1. IrO2 [P4_2/mnm, No. 136], interstitial Li atom: DFT-r2SCAN (remark: not checked against measurements) dissolution energy of Li, referenced to bulk Li -1.47 eV